First-principles data

[r²SCAN molecular dynamics] reconstructed clean β-Si3N4(0001), one impact of a neutral 5 eV H atom, along the normal, targeting a point 0.1 Å from the highest Si, on a line 0.10 Å from Si 0.6 Å below the top and 1.66 Å from N at the top, slab at 0 K (remark: not checked against measurements; one trajectory, not a mean): number of broken bonds remaining in the slab = 0.00
[HSE06 hybrid DFT] H_i near the a-HfO2/a-Al2O3 interface, 5.8 Å from interface 1 in a-HfO2, bonded to 1 O for q = +1 and to 3 Hf for q = -1 (remark: one site in one model; a metastable level; the H stays a proton, with its electrons on the stack's own atoms; its depth differs with its charge; this method missed its lab check; includes rebonding): ε_vert(-1→0) − E_VBM(a-HfO2) = 0.55 eV, Franck-Condon shift in the final state of the -1 → 0 charge transition = 2.89 eV, ΔQ (0/-1) = 10.7 amu^½ Å
[DFT (PBEsol)] Janus monolayer Pb2SSe of SnS type with Pb–S in the top sublayer and Pb–Se in the bottom sublayer, paraelectric phase, fully relaxed (remark: not checked against measurements; it has no polar well): total-energy difference E − E(polar) = 0.00 meV per 4-atom cell
[ωB97M-V//r²SCAN+rVV10] CuCl (110), reaction Cu* + Cl* + H(Me2amd)(g) → Cu vacancy + Cu(Me2amd)(g) + HCl(g) (Me2amd = N,N'-dimethylacetamidinate) at a top Cu atom (originally bonded to 3 Cl), cell area 1.60 nm² (remark: r2SCAN+rVV10 missed its lab check on which materials etch; the whole slab distorted, so it may not be the real surface): overall reaction energy, normalised to the number of atoms removed = 3.75 eV
[optB86b-vdW] bilayer of GaSe-type Ga2SeTe (Se-Ga-Ga-Te from the bottom) in AbbA BccB stacking, stacking sequence read from the bottom up, capital letters denote anions (remark: not checked against measurements): calculated E_gap = 0.89 eV
[r2SCAN meta-GGA] F diffusion along the Σ3 (111)[1-10] symmetric tilt grain boundary in fcc Al (remark: this method missed its lab check): total activation energy for diffusion along [1-10] = 0.84 eV, total activation energy for diffusion along [11-2] = 0.84 eV, activation energy difference relative to bulk diffusion, along the easiest direction = -0.02 eV, Q_gb − Q_v + E_seg (minimum over directions, E_seg < 0 for segregation) = -0.08 eV
[r2SCAN meta-GGA] amorphous In-Ga-Zn oxide (In:Ga:Zn = 1:1:4), H on metal at interstitial H (charge -1) (remark: such values missed their lab check, which had only other elements; a learned potential made the glass; some sites include a lasting rearrangement of the glass; most sites probably have a lower form): ²H C_Q magnitude (mean of 24 sites) = 0.057 MHz, unsigned quadrupolar coupling C_Q of the ²H nucleus, lowest value among 24 sites = 0.030 MHz, highest absolute value of C_Q(²H) across 24 sites = 0.084 MHz, 1σ variation over 24 sites in the unsigned ²H NMR quadrupolar coupling C_Q = 0.016 MHz, size of the quadrupole coupling C_Q of ²H, mean over the 4 sites where it's bonded to 1 In and 1 Zn = 0.058 MHz, mean absolute value of C_Q(H-2) over the 9 sites bonded to 2 Zn = 0.055 MHz
[r2SCAN meta-GGA] 2H-aluminium nitride, nearest-neighbor B_Al–Zr_Al pair, charge +1, C1 symmetry, local vibrational mode: the highest of 3 found about its light atoms, in a phonon gap (remark: its lab check passed, but had no case like this; the structure may be metastable in r2SCAN; the defect has a further local mode, which wasn't calculated): harmonic frequency = 608 cm⁻¹
[RPBE] Ta diffusion along the Σ5 (310)[001] symmetric tilt grain boundary in fcc Rh (remark: the same calculation in r2SCAN missed its lab check): E_seg relative to the most stable bulk Rh site (negative = bound) = -0.20 eV
[rev-vdW-DF2] HCOOH adsorbed on Ru(0001) precovered with 2.9 tmm per nm², 1.02 nm² cell, tmm: trimethylenemethane: net Bader charge of the adsorbate = -0.72 e, work function shift upon adsorption = 0.05 eV, highest unscaled harmonic adsorbate frequency ω_max = 3513 cm⁻¹
[LAK on r²SCAN geometries] amorphous mixed oxide of indium, gallium and zinc in the atomic proportions 1:2:1, O atom (bonded to 2 Ga and 1 Zn; 3.34 Å from the defect) at an O vacancy (charge 0; the missing O was bonded to 1 In, 1 Ga and 1 Zn; nearest metals Ga at 1.6 Å, Zn at 1.8 Å, In at 2.5 Å, Zn at 3.2 Å and Ga at 3.3 Å) (remark: such values missed their lab check; a learned potential made the glass): ¹⁷O quadrupole coupling constant (C_Q) = 4.26 MHz
[RPBE//r²SCAN+rVV10] bare hexagonal La2O3(0001), etch step SOCl2(g) → Cl (on 2 La) + SOCl (on 1 La and 1 O), with the surface's La-O formed (SOCl2 breaking its S-Cl bond), 1.20 nm² cell (remark: not checked against measurements): relative energy of the product (separated reactants = 0) = -1.12 eV